Calculated properties

We ran PET-OMat-S (machine-learned potential) on Hf3Si2 (hafnium silicide) in P4/mbm (remark: without LO-TO splitting) and found that its ω_max(Γ) is 404 cm^-1.
When HfMoNiSi2 (hafnium molybdenum nickel silicide) in I-4m2 is calculated with PET-OMat-S (machine-learned potential) (remark: doubtful: the cell is unstable against strain in DFT), the elastic tensor component C11 is 59.24 GPa, the elastic tensor component C12 is 274.3 GPa, the elastic tensor component C13 is 156.5 GPa, the elastic tensor component C33 is 266.1 GPa and the elastic tensor component C44 is 57.82 GPa.
When InPS3Se in P1 (+3% uniaxial strain along [001]) is calculated with DFT-PBEsol, the static εr is 10.0.
We ran DFT-r2SCAN on La2Ag4ZnIn3 intermetallic in Amm2 and found that its formation energy per atom is -0.34 eV atom⁻¹.
We ran DD-r²SCANH on Hf3SiO8 in Immm and found that its calculated lowest direct band-gap energy E_dir is 5.402 eV.
When Sn4Se3S3 in P2/m is calculated with DFT-HSE06, the calculated Eg is 0.00 eV.
When ScIn2N3 (scandium indium nitride) in P-3m1 (-0.75% biaxial strain in the (0001) plane) is calculated with DFT-PBEsol, the elastic strain energy is 1.987 meV/atom and the average in-plane stress (tensile positive) is -3.278 GPa.
We ran DFT-HSE06 on Ba2CdO3 (barium cadmium oxide) in Immm (remark: doubtful: two programs disagree under PBEsol) and found that its formation energy per atom is -2.03 eV atom⁻¹.
We ran rVV10 on CaMgTl2I6 in Pm (remark: without LO-TO splitting) and found that its ω_max(Γ) is 205 cm^-1.
We ran DFT-r2SCAN on Rb2PdF6 (rubidium palladium fluoride) in P-3m1 (at 5 GPa) (remark: without LO-TO splitting) and found that its ω_max(Γ) is 607 cm^-1.
We ran DFT-HSE06 on Zn3CdAs4P4 in P1 and found that its maximum zone-centre phonon frequency ω_max of the modelled cell is 392.0 cm^-1 and its E_mix (ref. CdAsP and ZnAsP, both I212121) is 5.696 meV/atom.
When MgPb2SnSe4 (magnesium lead tin selenide) in C2/m is calculated with PET-OMat-S (machine-learned potential), the frequency of the lowest Γ-point optical mode (negative values denote imaginary frequencies) is 44.34 cm^-1.